Simulation summary

SiH₂Cl₂ adsorbed on Cu(100) with 0.5 ML Cl in fourfold hollow sites, c(2×2), molecular adsorption, coverage 0.99 nm⁻² by r2SCAN+rVV10 → slab deformation energy 0.00 eV, E_def(adsorbate) 0.00 eV, interaction energy between the distorted adsorbate and distorted surface -0.32 eV, change in nonlocal dispersion energy on adsorption -0.24 eV, change in zero-point energy upon adsorption 0.01 eV, highest harmonic vibrational frequency of the adsorbate 2277 cm-1
trisilylamine adsorbed on hydroxylated wurtzite ZnO(0001), with 5.6 bridging OH per nm², molecular adsorption, coverage 0.92 nm⁻² by r2SCAN+rVV10 (remark: the slab has an unscreened polarization field; at best metastable, as a reacted form is lower in r2SCAN+rVV10; a bond of the surface opens) → slab deformation energy 2.38 eV, E_def(adsorbate) 3.98 eV, interaction energy between the distorted adsorbate and distorted surface -7.99 eV, change in nonlocal dispersion energy on adsorption -0.57 eV